First-principles data

Formula & Space group & Case & Theory & Remark & Result \\
\hline
blue gold (In$_{2}$Au) & - & +1.8% shear strain between [001] and [110] & DFT (LDA) & doubtful: the k-mesh, or the interpolation on it, may be too coarse & density of electronic states g(E) within roughly 0.2 eV on either side of the Fermi level 0.346 states/eV per atom; mean Fermi velocity ⟨v$_{F}$⟩ 11.51 10⁵ m/s \\
Ni2SiO4 & Fd-3m & -1.5% uniaxial strain along [111], other dimensions held & hybrid DFT (HSE06) & doubtful: two programs disagree under PBEsol & theoretical energy band gap 4.59 eV \\